DFT results

Within ωB97M-V//r2SCAN+rVV10, NH₃ on the 2×1 reconstructed Si(100) surface terminated by one F per dimer atom (coverage 0.85 per nm², intact) (remark: not checked against measurements) is found to have an E_ads (negative for stable adsorption) of -0.61 eV.
AlCl(ads) → Al(ads) + Cl(ads) on RuAl(100) (Al termination) was studied in rev-vdW-DF2, where its breaking Al-Cl bond distance at the TS equals 3.65 Å, its abs(ν_imag) at the TS, rigid slab equals 58 cm^-1, its total net Bader charge of the adsorbed species in the TS geometry equals -0.90 e and its ZPE correction to Ea,fwd equals -0.01 eV.